ωB97M-V/SMD//B3LYP-D4 with no outer waters run on aqueous [Ce(NH3)(OH)(H2O)7]³⁺, capped square antiprismatic, singlet finished: Ce charge in Knizia's intrinsic atomic orbital scheme = 1.43 e, intrinsic atomic orbital charge on the ammonia ligand = 0.29 e, net IAO charge on coordinated hydroxide = -0.15 e, ⟨q_IAO⟩ of the H₂O ligands = 0.20 e, IAO charge on the most positive H = 0.436 e
ωB97M-V/SMD//B3LYP-D4 with no outer waters run on [Ce(OH)(H2O)7]³⁺(aq), dodecahedral, S = 0 finished: Ce charge in Knizia's intrinsic atomic orbital scheme = 1.51 e, ⟨q_IAO⟩ of the H₂O ligands = 0.23 e, net IAO charge on coordinated hydroxide = -0.12 e, IAO charge on the most positive H = 0.441 e